Simulation summary

Compound, System, Functional, Remark, Result
"free-standing HfO₂(111) (rhombohedral R3 parent phase, thickness of 4 cation layers)", "indices referred to a 5.1 × 5.1 × 5.1 Å cell, clean surfaces, faces labeled by the as-cut polarization", r2SCAN+rVV10, "not checked against measurements; the film left that phase as it relaxed, and what it became depends on the search", average bond length d_avg of O coordinated to 2 metal atoms at the surface with positive polarization charge 2.01 angstrom; average Bader charge of 2-fold coordinated O on the positive polar surface -1.29 e; average bond length d_avg of O coordinated to 3 metal atoms at the surface with positive polarization charge 2.15 angstrom; average Bader charge of 3-fold coordinated O on the positive polar surface -1.34 e; average bond length d_avg of O coordinated to 4 metal atoms at the surface with positive polarization charge 2.16 angstrom; average Bader charge of 4-fold coordinated O on the positive polar surface -1.34 e
"m-Hf₀.₅Zr₀.₅O₂ (-111) slab in vacuum (P21/c, 8 cation layers)", "interleaved Hf and Zr atomic planes, adsorbate-free", r2SCAN+rVV10, not checked against measurements, mean M–(μ_2-O) bond distance on the face with the higher vacuum energy level 1.98 angstrom; average Bader charge of O bonded to 2 cations at the surface with the higher vacuum level -1.21 e; mean M–(μ_3-O) bond distance on the face with the higher vacuum energy level 2.14 angstrom; average Bader charge of O bonded to 3 cations at the surface with the higher vacuum level -1.33 e; mean M–(μ_4-O) bond distance on the face with the higher vacuum energy level 2.19 angstrom; average Bader charge of O bonded to 4 cations at the surface with the higher vacuum level -1.36 e
unsupported (101) nanosheet comprising 5 cationic layers of orthorhombic Pbcn-ZrO₂, "5.0 x 5.6 x 5.2 Å reference cell for hkl, uncovered surfaces", r2SCAN+rVV10, "not checked against measurements; the Pbcn crystal isn't quite a minimum; the film left that phase as it relaxed, and what it became depends on the search", mean cation–O bond length for 2-coordinate O on the lower-vacuum-level side 2.14 angstrom; average Bader charge of O bonded to 2 cations at the surface with the lower vacuum level -1.38 e; mean cation–O bond length for 3-coordinate O on the lower-vacuum-level side 2.16 angstrom; average Bader charge of O bonded to 3 cations at the surface with the lower vacuum level -1.31 e; mean cation–O bond length for 4-coordinate O on the lower-vacuum-level side 2.26 angstrom; average Bader charge of O bonded to 4 cations at the surface with the lower vacuum level -1.34 e